Simulation summary

## Sc2MgZn16 [R3m, no. 160]
r2SCAN results
absorption of a small sphere in water (400 to 700 nm): 9.0 μm²/μm³
absorption of a small sphere in water (700 to 1350 nm): 4.4 μm²/μm³

## ZrTiCSe [P63mc, no. 186]
r2SCAN results
absorption of a small sphere in water (400 to 700 nm): 18 μm²/μm³
absorption of a small sphere in water (700 to 1350 nm): 6.2 μm²/μm³

## LaIr [Cmcm, no. 63]
r2SCAN results
absorption of a small sphere in water (400 to 700 nm): 11 μm²/μm³
absorption of a small sphere in water (700 to 1350 nm): 2.8 μm²/μm³

## Y3CuS2 [Immm, no. 71]
r2SCAN results
absorption of a small sphere in water (400 to 700 nm): 23 μm²/μm³
absorption of a small sphere in water (700 to 1350 nm): 10 μm²/μm³

## YZnAl [P-6m2, no. 187]
r2SCAN results
absorption of a small sphere in water (400 to 700 nm): 18 μm²/μm³
absorption of a small sphere in water (700 to 1350 nm): 6.3 μm²/μm³

## Sr2CaPd [Cmcm]
r2SCAN results
absorption of a small sphere in water (400 to 700 nm): 50 μm²/μm³
absorption of a small sphere in water (700 to 1350 nm): 6.9 μm²/μm³

## ScCoNiAl [F-43m, no. 216]
r2SCAN results
absorption of a small sphere in water (400 to 700 nm): 18 μm²/μm³
absorption of a small sphere in water (700 to 1350 nm): 6.0 μm²/μm³

## Y3Rh4Sn4 [Immm, no. 71]
r2SCAN results
absorption of a small sphere in water (400 to 700 nm): 20 μm²/μm³
absorption of a small sphere in water (700 to 1350 nm): 6.4 μm²/μm³

## Mn2TaGa [Fm-3m, no. 225]
r2SCAN results
absorption of a small sphere in water (400 to 700 nm): 12 μm²/μm³
absorption of a small sphere in water (700 to 1350 nm): 4.6 μm²/μm³

## Y3Ru2Pd [P4/mmm]
r2SCAN results
absorption of a small sphere in water (400 to 700 nm): 20 μm²/μm³
absorption of a small sphere in water (700 to 1350 nm): 5.8 μm²/μm³

## Mg5Ag [P4/mmm, no. 123]
r2SCAN results
absorption of a small sphere in water (400 to 700 nm): 5.5 μm²/μm³
absorption of a small sphere in water (700 to 1350 nm): 1.5 μm²/μm³

## Zr4MoC5 [R-3m, no. 166]
r2SCAN results
absorption of a small sphere in water (400 to 700 nm): 14 μm²/μm³
absorption of a small sphere in water (700 to 1350 nm): 5.8 μm²/μm³

## FrInBi2 [C2/c, no. 15]
r²SCAN+rVV10 results
absorption of a small sphere in water (400 to 700 nm): 11 μm²/μm³
absorption of a small sphere in water (700 to 1350 nm): 3.1 μm²/μm³

## Sr2PdZnGa2 [Ibam, no. 72]
r2SCAN results
absorption of a small sphere in water (400 to 700 nm): 28 μm²/μm³
absorption of a small sphere in water (700 to 1350 nm): 6.3 μm²/μm³

## Ag2GaBi [R-3m]
r2SCAN results
absorption of a small sphere in water (400 to 700 nm): 17 μm²/μm³
absorption of a small sphere in water (700 to 1350 nm): 3.0 μm²/μm³

## Mg8NiPt2 [Immm, no. 71]
r2SCAN results
absorption of a small sphere in water (400 to 700 nm): 20 μm²/μm³
absorption of a small sphere in water (700 to 1350 nm): 4.2 μm²/μm³

## Y2RuPt [P4/mmm, no. 123]
r2SCAN results
absorption of a small sphere in water (400 to 700 nm): 21 μm²/μm³
absorption of a small sphere in water (700 to 1350 nm): 6.6 μm²/μm³

## Sc4Mg3Ag [P4/mmm]
r2SCAN results
absorption of a small sphere in water (400 to 700 nm): 25 μm²/μm³
absorption of a small sphere in water (700 to 1350 nm): 7.6 μm²/μm³

## MnIrO4 [Cmmm, no. 65]
r²SCAN+U results
absorption of a small sphere in water (400 to 700 nm): 15 μm²/μm³
absorption of a small sphere in water (700 to 1350 nm): 5.9 μm²/μm³

## Ti2Pt2Ag [P4/mbm, no. 127]
r2SCAN results
absorption of a small sphere in water (400 to 700 nm): 15 μm²/μm³
absorption of a small sphere in water (700 to 1350 nm): 5.1 μm²/μm³

## Sc3MnRh4 [P4/mmm, no. 123]
r2SCAN results
absorption of a small sphere in water (400 to 700 nm): 20 μm²/μm³
absorption of a small sphere in water (700 to 1350 nm): 5.1 μm²/μm³

## YSc2S [R3m]
r2SCAN results
absorption of a small sphere in water (400 to 700 nm): 25 μm²/μm³
absorption of a small sphere in water (700 to 1350 nm): 5.8 μm²/μm³

## YRhSb [Pnma]
r2SCAN results
absorption of a small sphere in water (400 to 700 nm): 15 μm²/μm³
absorption of a small sphere in water (700 to 1350 nm): 8.3 μm²/μm³

## LaPt2Al2 [P4/nmm, no. 129]
r2SCAN results
absorption of a small sphere in water (400 to 700 nm): 26 μm²/μm³
absorption of a small sphere in water (700 to 1350 nm): 5.9 μm²/μm³